{"compound": "gaseous SbBr2(NH2)", "system": "name: amidodibromoantimony", "method": "binary-encounter-Bethe (BEB) theory on G0W0 levels//ωB97X-D3(BJ)", "remark": "not checked against measurements", "total electron-impact ionization cross section at 10 eV [Å²]": 0.0153, "total electron-impact ionization cross section at 12 eV [Å²]": 1.14, "total electron-impact ionization cross section at 15 eV [Å²]": 3.88, "total electron-impact ionization cross section at 20 eV [Å²]": 7.82, "total electron-impact ionization cross section at 30 eV [Å²]": 12.6, "total electron-impact ionization cross section at 50 eV [Å²]": 15.8}